Calculated properties

r²SCAN predicts that rubidium tetraperoxotantalate in I-42m (at T = 300 K) has an intragrain lattice thermal conductivity along a for a grain size of 100 nm of 0.73 W m⁻¹ K⁻¹, a b-axis κ_ph within one 100 nm crystallite of 0.73 W m⁻¹ K⁻¹ and a κ_L ∥ c (within one 100 nm grain) of 0.66 W m⁻¹ K⁻¹. r²SCAN predicts that La2Pd2O5 in P42/m (at 600 K) has an intragrain lattice thermal conductivity along a for a grain size of 100 nm of 2.6 W m⁻¹ K⁻¹, a b-axis κ_ph within one 100 nm crystallite of 2.6 W m⁻¹ K⁻¹ and a κ_L ∥ c (within one 100 nm grain) of 3.9 W m⁻¹ K⁻¹. r²SCAN gives La6Cu6O17 in P312 (at 300 K) (remark: metallic, and in good metals electrons carry most of the heat; the lattice part leaves out scattering by electrons, so may be too high) an intragrain lattice thermal conductivity along a for a grain size of 100 nm of 1.3 W m⁻¹ K⁻¹, a b-axis κ_ph within one 100 nm crystallite of 1.3 W m⁻¹ K⁻¹ and a κ_L ∥ c (within one 100 nm grain) of 1.3 W m⁻¹ K⁻¹. r²SCAN gives Na4OI2 in I4/mmm (at T = 300 K) an intragrain lattice thermal conductivity along a for a grain size of 100 nm of 1.2 W m⁻¹ K⁻¹, a b-axis κ_ph within one 100 nm crystallite of 1.2 W m⁻¹ K⁻¹ and a κ_L ∥ c (within one 100 nm grain) of 0.61 W m⁻¹ K⁻¹. r²SCAN predicts that AgMg2F5 in Cmcm (at T = 300 K) has an intragrain lattice thermal conductivity along a for a grain size of 100 nm of 3.7 W m⁻¹ K⁻¹, a b-axis κ_ph within one 100 nm crystallite of 2.0 W m⁻¹ K⁻¹ and a κ_L ∥ c (within one 100 nm grain) of 2.6 W m⁻¹ K⁻¹. r2SCAN+U predicts that Co2(SeO3)F2 in Pnma (at 300 K) has an intragrain lattice thermal conductivity along a for a grain size of 100 nm of 3.3 W m⁻¹ K⁻¹, a b-axis κ_ph within one 100 nm crystallite of 4.6 W m⁻¹ K⁻¹ and a κ_L ∥ c (within one 100 nm grain) of 2.9 W m⁻¹ K⁻¹. r²SCAN gives Al4B6O15 in R3 (at 300 K) an intragrain lattice thermal conductivity along a for a grain size of 100 nm of 5.6 W m⁻¹ K⁻¹, a b-axis κ_ph within one 100 nm crystallite of 5.6 W m⁻¹ K⁻¹ and a κ_L ∥ c (within one 100 nm grain) of 13 W m⁻¹ K⁻¹. r²SCAN gives neodymium oxysulphide in P-3m1 (at T = 600 K) an intragrain lattice thermal conductivity along a for a grain size of 100 nm of 5.2 W m⁻¹ K⁻¹, a b-axis κ_ph within one 100 nm crystallite of 5.2 W m⁻¹ K⁻¹ and a κ_L ∥ c (within one 100 nm grain) of 2.9 W m⁻¹ K⁻¹. r2SCAN+U predicts that La2CoGaO6 in R-3 (at 300 K) has an intragrain lattice thermal conductivity along a for a grain size of 100 nm of 2.6 W m⁻¹ K⁻¹, a b-axis κ_ph within one 100 nm crystallite of 2.6 W m⁻¹ K⁻¹ and a κ_L ∥ c (within one 100 nm grain) of 3.4 W m⁻¹ K⁻¹. r²SCAN gives RbCuGaF6 in C2 (at T = 300 K) an intragrain lattice thermal conductivity along a for a grain size of 100 nm of 1.3 W m⁻¹ K⁻¹, a b-axis κ_ph within one 100 nm crystallite of 1.4 W m⁻¹ K⁻¹ and a κ_L ∥ c (within one 100 nm grain) of 0.71 W m⁻¹ K⁻¹. r2SCAN+rVV10 gives LaYSe3 in Pnma (at T = 300 K) an intragrain lattice thermal conductivity along a for a grain size of 100 nm of 1.6 W m⁻¹ K⁻¹, a b-axis κ_ph within one 100 nm crystallite of 2.6 W m⁻¹ K⁻¹ and a κ_L ∥ c (within one 100 nm grain) of 1.2 W m⁻¹ K⁻¹. r2SCAN+rVV10 predicts that K2NaGaAs2 in Ibam (at T = 300 K) has an intragrain lattice thermal conductivity along a for a grain size of 100 nm of 1.5 W m⁻¹ K⁻¹, a b-axis κ_ph within one 100 nm crystallite of 0.89 W m⁻¹ K⁻¹ and a κ_L ∥ c (within one 100 nm grain) of 2.2 W m⁻¹ K⁻¹. r2SCAN+U gives NiPdGaF6 in C2/c (at 600 K) an intragrain lattice thermal conductivity along a for a grain size of 100 nm of 1.8 W m⁻¹ K⁻¹, a b-axis κ_ph within one 100 nm crystallite of 1.9 W m⁻¹ K⁻¹ and a κ_L ∥ c (within one 100 nm grain) of 0.78 W m⁻¹ K⁻¹. r²SCAN predicts that bismuth orthoniobate in P-1 (at T = 300 K) has an intragrain lattice thermal conductivity along a for a grain size of 100 nm of 1.7 W m⁻¹ K⁻¹, a b-axis κ_ph within one 100 nm crystallite of 1.7 W m⁻¹ K⁻¹ and a κ_L ∥ c (within one 100 nm grain) of 1.5 W m⁻¹ K⁻¹. r2SCAN+rVV10 gives Ca3BiTe in Cmce (at T = 600 K) an intragrain lattice thermal conductivity along a for a grain size of 100 nm of 0.42 W m⁻¹ K⁻¹, a b-axis κ_ph within one 100 nm crystallite of 0.65 W m⁻¹ K⁻¹ and a κ_L ∥ c (within one 100 nm grain) of 0.60 W m⁻¹ K⁻¹. r2SCAN+U gives MnTi(PO4)2 in P21/m (at 300 K) an intragrain lattice thermal conductivity along a for a grain size of 100 nm of 3.9 W m⁻¹ K⁻¹, a b-axis κ_ph within one 100 nm crystallite of 4.1 W m⁻¹ K⁻¹ and a κ_L ∥ c (within one 100 nm grain) of 3.5 W m⁻¹ K⁻¹. r2SCAN+rVV10 gives Ba3B2S6 in C2/c (at T = 300 K) an intragrain lattice thermal conductivity along a for a grain size of 100 nm of 1.5 W m⁻¹ K⁻¹, a b-axis κ_ph within one 100 nm crystallite of 1.2 W m⁻¹ K⁻¹ and a κ_L ∥ c (within one 100 nm grain) of 1.0 W m⁻¹ K⁻¹. r2SCAN+rVV10 predicts that YSiTe3 in P-31m (at 300 K) has an intragrain lattice thermal conductivity along a for a grain size of 100 nm of 2.8 W m⁻¹ K⁻¹, a b-axis κ_ph within one 100 nm crystallite of 2.8 W m⁻¹ K⁻¹ and a κ_L ∥ c (within one 100 nm grain) of 0.62 W m⁻¹ K⁻¹. r²SCAN gives Zr3WN6 in Cmc21 (at T = 600 K) an intragrain lattice thermal conductivity along a for a grain size of 100 nm of 3.0 W m⁻¹ K⁻¹, a b-axis κ_ph within one 100 nm crystallite of 2.2 W m⁻¹ K⁻¹ and a κ_L ∥ c (within one 100 nm grain) of 3.2 W m⁻¹ K⁻¹. r²SCAN gives ytterbium orthoniobate in C2/c (at T = 600 K) an intragrain lattice thermal conductivity along a for a grain size of 100 nm of 2.7 W m⁻¹ K⁻¹, a b-axis κ_ph within one 100 nm crystallite of 2.2 W m⁻¹ K⁻¹ and a κ_L ∥ c (within one 100 nm grain) of 2.7 W m⁻¹ K⁻¹. r²SCAN predicts that triclinic rubidium niobate (at T = 300 K) has an intragrain lattice thermal conductivity along a for a grain size of 100 nm of 1.2 W m⁻¹ K⁻¹, a b-axis κ_ph within one 100 nm crystallite of 0.53 W m⁻¹ K⁻¹ and a κ_L ∥ c (within one 100 nm grain) of 0.45 W m⁻¹ K⁻¹. r2SCAN+rVV10 predicts that osmium trioxide difluoride in P21/c (at T = 300 K) has an intragrain lattice thermal conductivity along a for a grain size of 100 nm of 0.68 W m⁻¹ K⁻¹, a b-axis κ_ph within one 100 nm crystallite of 1.6 W m⁻¹ K⁻¹ and a κ_L ∥ c (within one 100 nm grain) of 0.75 W m⁻¹ K⁻¹. r2SCAN+rVV10 gives Ba6TeSe5 in C2/m (at 300 K) an intragrain lattice thermal conductivity along a for a grain size of 100 nm of 3.3 W m⁻¹ K⁻¹, a b-axis κ_ph within one 100 nm crystallite of 2.9 W m⁻¹ K⁻¹ and a κ_L ∥ c (within one 100 nm grain) of 3.3 W m⁻¹ K⁻¹. r²SCAN gives parakeldyshite (Na2ZrSi2O7) in P-1 (at T = 300 K) an intragrain lattice thermal conductivity along a for a grain size of 100 nm of 1.9 W m⁻¹ K⁻¹, a b-axis κ_ph within one 100 nm crystallite of 1.7 W m⁻¹ K⁻¹ and a κ_L ∥ c (within one 100 nm grain) of 1.7 W m⁻¹ K⁻¹. r²SCAN gives Na3GaB4O9 in P21/m (at T = 300 K) an intragrain lattice thermal conductivity along a for a grain size of 100 nm of 1.6 W m⁻¹ K⁻¹, a b-axis κ_ph within one 100 nm crystallite of 2.6 W m⁻¹ K⁻¹ and a κ_L ∥ c (within one 100 nm grain) of 2.7 W m⁻¹ K⁻¹. r²SCAN predicts that RbLa2NbO6 in C2/m (at 600 K) has an intragrain lattice thermal conductivity along a for a grain size of 100 nm of 1.7 W m⁻¹ K⁻¹, a b-axis κ_ph within one 100 nm crystallite of 2.0 W m⁻¹ K⁻¹ and a κ_L ∥ c (within one 100 nm grain) of 1.4 W m⁻¹ K⁻¹. r²SCAN predicts that Tl2Au4S3 in Pmmn (at 300 K) has an intragrain lattice thermal conductivity along a for a grain size of 100 nm of 0.72 W m⁻¹ K⁻¹, a b-axis κ_ph within one 100 nm crystallite of 0.27 W m⁻¹ K⁻¹ and a κ_L ∥ c (within one 100 nm grain) of 0.32 W m⁻¹ K⁻¹. r2SCAN+rVV10 predicts that SrCa5Se6 in C2/m (at T = 600 K) has an intragrain lattice thermal conductivity along a for a grain size of 100 nm of 3.2 W m⁻¹ K⁻¹, a b-axis κ_ph within one 100 nm crystallite of 2.9 W m⁻¹ K⁻¹ and a κ_L ∥ c (within one 100 nm grain) of 3.2 W m⁻¹ K⁻¹. r2SCAN+rVV10 gives K2B2Se7 in C2/c (at T = 300 K) an intragrain lattice thermal conductivity along a for a grain size of 100 nm of 0.76 W m⁻¹ K⁻¹, a b-axis κ_ph within one 100 nm crystallite of 0.46 W m⁻¹ K⁻¹ and a κ_L ∥ c (within one 100 nm grain) of 0.63 W m⁻¹ K⁻¹. r²SCAN predicts that BeSnAsP in I212121 (at T = 300 K) has an intragrain lattice thermal conductivity along a for a grain size of 100 nm of 7.4 W m⁻¹ K⁻¹, a b-axis κ_ph within one 100 nm crystallite of 8.1 W m⁻¹ K⁻¹ and a κ_L ∥ c (within one 100 nm grain) of 6.2 W m⁻¹ K⁻¹. r²SCAN predicts that Na2MgGeO4 in Pc (at T = 300 K) has an intragrain lattice thermal conductivity along a for a grain size of 100 nm of 4.7 W m⁻¹ K⁻¹, a b-axis κ_ph within one 100 nm crystallite of 3.9 W m⁻¹ K⁻¹ and a κ_L ∥ c (within one 100 nm grain) of 5.4 W m⁻¹ K⁻¹. r²SCAN predicts that Lu2O2(O2) in C2/m (at T = 300 K) has an intragrain lattice thermal conductivity along a for a grain size of 100 nm of 13 W m⁻¹ K⁻¹, a b-axis κ_ph within one 100 nm crystallite of 12 W m⁻¹ K⁻¹ and a κ_L ∥ c (within one 100 nm grain) of 9.4 W m⁻¹ K⁻¹.